[r2SCAN meta-GGA] NiAs-type TiAs in P63/mmc: CIE L* = 73, a* (CIELAB colour) = 1, CIE b* = 3, chroma in the CIE L*a*b* colour space = 3
[r2SCAN meta-GGA] Cu6Pd6La in Immm: CIE L* = 79, a* (CIELAB colour) = 2, CIE b* = 2, chroma in the CIE L*a*b* colour space = 3
[r2SCAN meta-GGA] Cu3PtMg2 in R-3m: CIE L* = 84, a* (CIELAB colour) = 5, CIE b* = 5, chroma in the CIE L*a*b* colour space = 7
[r2SCAN meta-GGA] PtFe2Ge in P4/mmm: CIE L* = 75, a* (CIELAB colour) = 3, CIE b* = 2, chroma in the CIE L*a*b* colour space = 4
[r2SCAN meta-GGA] YAgAu4Al2 in R-3m: CIE L* = 85, a* (CIELAB colour) = 1, CIE b* = 13, chroma in the CIE L*a*b* colour space = 13
[r2SCAN meta-GGA] ZnZr4Sc in P4/mmm: CIE L* = 79, a* (CIELAB colour) = 1, CIE b* = 4, chroma in the CIE L*a*b* colour space = 4
[r2SCAN meta-GGA] La2MgIr4Sb3 in P-4m2: CIE L* = 73, a* (CIELAB colour) = 0.00, CIE b* = 1, chroma in the CIE L*a*b* colour space = 1
[r²SCAN+rVV10] Ca3PtSn3Bi2 in P-62m: CIE L* = 77, a* (CIELAB colour) = -2, CIE b* = -3, chroma in the CIE L*a*b* colour space = 4
[r²SCAN+rVV10] SnLa3Sb in Cmmm: CIE L* = 72, a* (CIELAB colour) = 0.00, CIE b* = 3, chroma in the CIE L*a*b* colour space = 3
[r2SCAN meta-GGA] Ag5Mg12La2 in R-3m: CIE L* = 84, a* (CIELAB colour) = 4, CIE b* = 10, chroma in the CIE L*a*b* colour space = 10
[r2SCAN meta-GGA] InZn2Ni3 in P4/mmm: CIE L* = 75, a* (CIELAB colour) = 4, CIE b* = 19, chroma in the CIE L*a*b* colour space = 20
[r2SCAN meta-GGA] GaZn4Ba2 in P21/m: CIE L* = 78, a* (CIELAB colour) = 2, CIE b* = 1, chroma in the CIE L*a*b* colour space = 2
[r2SCAN meta-GGA] In2Au4CaSr in R-3m: CIE L* = 86, a* (CIELAB colour) = -3, CIE b* = 14, chroma in the CIE L*a*b* colour space = 14
[r2SCAN meta-GGA] SnNbTi2N in Cmcm: CIE L* = 74, a* (CIELAB colour) = 3, CIE b* = 3, chroma in the CIE L*a*b* colour space = 4
[r2SCAN meta-GGA] In3Ag3Ca in Pmmn: CIE L* = 86, a* (CIELAB colour) = 1, CIE b* = 0.00, chroma in the CIE L*a*b* colour space = 1
[r2SCAN meta-GGA] Zn3Pd4Y2 in Cmce: CIE L* = 79, a* (CIELAB colour) = 2, CIE b* = 6, chroma in the CIE L*a*b* colour space = 6
[r2SCAN meta-GGA] MgYLa2C in P4/mmm: CIE L* = 76, a* (CIELAB colour) = 1, CIE b* = -1, chroma in the CIE L*a*b* colour space = 1
[r2SCAN meta-GGA] AgPtCaSr in F-43m: CIE L* = 80, a* (CIELAB colour) = 1, CIE b* = 11, chroma in the CIE L*a*b* colour space = 11
[r2SCAN meta-GGA] Ni2TiHf2 in P4/mbm: CIE L* = 79, a* (CIELAB colour) = -1, CIE b* = 8, chroma in the CIE L*a*b* colour space = 8
[r2SCAN meta-GGA] Sn4ZnIr3Ba2 in P-4m2: CIE L* = 81, a* (CIELAB colour) = -2, CIE b* = 17, chroma in the CIE L*a*b* colour space = 18
[r2SCAN meta-GGA] GaLa3Si in P21/m: CIE L* = 78, a* (CIELAB colour) = 2, CIE b* = -2, chroma in the CIE L*a*b* colour space = 2
[r2SCAN meta-GGA] GaZn11Ca in C2/m: CIE L* = 90, a* (CIELAB colour) = -1, CIE b* = 0.00, chroma in the CIE L*a*b* colour space = 1
[r2SCAN meta-GGA] Al2Zn15Y2 in R-3m: CIE L* = 84, a* (CIELAB colour) = 1, CIE b* = -4, chroma in the CIE L*a*b* colour space = 4
[r2SCAN meta-GGA] PtIrCa2Ge4 in Amm2: CIE L* = 72, a* (CIELAB colour) = 0.00, CIE b* = 2, chroma in the CIE L*a*b* colour space = 2